DFT results

| compound | symmetry | system | theory | remark | surface energy [J/m²] | observed |
|---|---|---|---|---|---|---|
| (101̄0)-oriented ScCuIn surface | P6̄2m | 12.7 Å film | r2SCAN | - | 1.55 | - |
| LaAuS2 | Pmma | (001) surface, 11.5 Å film | PET-MAD-S 1.6 (machine-learned potential) | - | 0.32 | - |
| LaNi3Si2 | P63/mmc | (10-10) surface, 10.2 Å film | SevenNet-l3i5 (machine-learned potential) | - | 1.51 | - |
| (100)-oriented V₄WRu surface | Cmmm | 6.3 Å film | r2SCAN | - | 3.19 | - |
| (0001)-oriented CsMo₃S₃ surface | P6₃/m | 6.6 Å film | r2SCAN | - | 0.91 | - |
| (110)-oriented ZrNbRu₂ surface | Fm3̄m | 9.0 Å film | rev-vdW-DF2 | doubtful: it includes the strain energy of another functional's geometry | 2.14 | - |
| (101)-oriented VNi surface | P4/nmm | 10.3 Å film | HSE06 | doubtful: it includes the strain energy of another functional's geometry | 3.15 | - |
| (112̄0)-oriented NbPtCu surface | P6̄m2 | 6.5 Å film | LDA | doubtful: it includes the strain energy of another functional's geometry | 2.89 | - |
| HfIr5Al4 | P4/mmm | (110) surface, 6.3 Å film | PET-OMat-S (machine-learned potential) | - | 2.05 | - |
| (0001)-oriented cobalt surface | P6/mmm | 3.2 Å film | PBEsol+SOC | - | 2.72 | Co (phase not stated): mean surface energy 2.282 J/m² (high temperature, printed temperature unit doubtful) |
| (100)-oriented CrB-type LaGa surface | Cmcm | 8.9 Å film | PBEsol | - | 1.08 | - |
| (010)-oriented Y₂ScIn₃Se₆ surface | C2/m | 18.0 Å film | LDA | doubtful: it includes the strain energy of another functional's geometry | 0.75 | - |
| (100)-oriented YRh₃P surface | I4mm | 3.9 Å film | PBEsol | - | 1.86 | - |
| (010)-oriented sodium nickel oxide surface | P2₁/c | 9.0 Å film | r2SCAN | - | 1.21 | - |
| (001)-oriented orthorhombic MnCoGe surface | - | 10.5 Å film | HSE06 | doubtful: it includes the strain energy of another functional's geometry | 1.47 | - |
| (100)-oriented TaCo₃ surface | I4/mmm | 9.0 Å film | EAM (force field) | - | 2.20 | - |